* rhombohedral Ac3 K4 Np1 S8 [No. 166]: HSE06 calculated band gap 2.26 eV
* monoclinic Cl6 In2 Li1 Np1 [No. 12], recoil-free γ-ray resonance absorption by neptunium-237: r2SCAN isomer shift against NpAl2 (Np) 29 mm/s
* orthorhombic Br5 Th1 Tl1 [No. 71]: r²SCAN+rVV10 electron effective mass 1.20 m_e
* monoclinic Eu1 O4 P1 [No. 14]: r2SCAN elastic constant (C11) 243 GPa, elastic constant (C12) 64.2 GPa, elastic constant (C13) 69.7 GPa, elastic constant (C22) 222 GPa, elastic constant (C23) 70.3 GPa, elastic constant (C33) 191 GPa
* monoclinic O13 Ti10 [No. 12]: r²SCAN+U plasma frequency 2.06 eV, rms Fermi velocity 4.55 ×10⁵ m/s, resistivity times mean free path 54.2 ×10⁻¹⁶ Ω m², lowest plasma frequency 0.06 eV, highest plasma frequency 3.31 eV, resistivity times mean free path along best axis 22.3 ×10⁻¹⁶ Ω m²
* Ba2GaBiAs [P21/m]: r²SCAN+rVV10 permittivity at 633 nm (ε1) 7.3, permittivity at 633 nm (ε2) 7.0
* Tl2BeSnS4 [I-4]: r²SCAN+rVV10 electron mass (in the ab plane) 1.3 m_e, electron mass (along c) 1.1 m_e
* trigonal Br6 Li1 Na1 U1 [No. 163]: r²SCAN+U magnetic moment 0.22 μB/atom
* orthorhombic Ba1 Ga2 [No. 74]: r2SCAN colour CIELAB (L*) 81, colour CIELAB (a*) 0.00, colour CIELAB (b*) -2, colour CIELAB (C*) 2
* rhombohedral Cl4 Na6 O1 [No. 167]: r2SCAN electron mass (in the ab plane) 0.43 m_e, electron mass (along c) 0.42 m_e
* triclinic C<sub>7</sub>H<sub>7</sub>N<sub>2</sub>O<sub>8</sub>Pr [No. 2]: r²SCAN+rVV10 electrons per atom (filled shells, N 2p) 3.5, band centre from the valence band top (filled shells, N 2p) -3.99 eV, electrons per atom (filled shells, H 1s) 0.5, band centre from the valence band top (filled shells, H 1s) -6.09 eV
* tetragonal Al4 Ga4 Mg1 [No. 139]: r2SCAN (remark: metallic, and in good metals electrons carry most of the heat) bulk over shear modulus 3.77, longitudinal sound speed 4.56 km/s, transverse sound speed 2.02 km/s, mean sound speed 2.28 km/s, Debye temperature 264 K, minimum lattice thermal conductivity 0.72 W/(m K)